DFT results

N2TaTi in I41/amd
functional: DFT (r2SCAN)
formation energy per atom: -1.5 eV atom⁻¹

Cu2STe in Cm
functional: DFT (PBEsol)
formation energy per atom: -0.1 eV atom⁻¹

FeCoMn in P3m1
functional: DFT (r2SCAN)
remark: doubtful: it includes the strain energy of another functional's geometry
formation energy per atom: 0.4 eV atom⁻¹

O6PbSrZr2 in I-42m
functional: DFT (PBE)
formation energy per atom: -2.9 eV atom⁻¹

NaTlF4 in R-3m
functional: DFT-LDA
formation energy per atom: -2.4 eV atom⁻¹

Cr5W3 in Cmm2
functional: DFT (PBEsol)
formation energy per atom: 0.1 eV atom⁻¹

rocksalt germanium carbide
functional: DFT (r2SCAN)
formation energy per atom: 1.2 eV atom⁻¹

Pt2Si3Ta in Pmc21
functional: DFT (r2SCAN)
formation energy per atom: -0.6 eV atom⁻¹

MgGaTe2I in P2/m
functional: PET-OMAD-S (machine-learned potential)
formation energy per atom: -0.4 eV atom⁻¹

HgGa2S4 in Aem2
functional: PET-MAD-S 1.6+D3(BJ) (machine-learned potential)
formation energy per atom: -0.7 eV atom⁻¹

C3Ge3Si2 in Pm
functional: DFT (PBEsol)
formation energy per atom: 0.4 eV atom⁻¹

Cs2F6MnNa in C2/m
functional: PBE+U
formation energy per atom: -3.0 eV atom⁻¹

Hf2Nb3CN4 in Immm
functional: PET-OMAD-S (machine-learned potential)
formation energy per atom: -1.4 eV atom⁻¹

TiSnSi2O8 in P3
functional: SevenNet-0 (machine-learned potential)
formation energy per atom: -2.5 eV atom⁻¹

MgS5Zn4 in I-4m2
functional: DFT (PBEsol)
remark: doubtful: it includes the strain energy of another functional's geometry
formation energy per atom: -0.9 eV atom⁻¹

La2Na2O10Ti3 in I4/mmm
functional: DFT-LDA
remark: doubtful: it includes the strain energy of another functional's geometry
formation energy per atom: -3.3 eV atom⁻¹